Computed values

At the mBJ level, HfSnTe₄ in I4̄ (under -1.2% of biaxial strain in the (001) plane) shows a theoretical largest gap near E_F of 0.574 eV and a theoretical occupied-unoccupied gap of 0.574 eV.
At the LDA level, the V_Mg (q = 0) defect in spinel MgRh₂O₄ (28-atom cell) shows a theoretical largest gap near E_F of 0.633 eV and a theoretical occupied-unoccupied gap of 0.000 eV.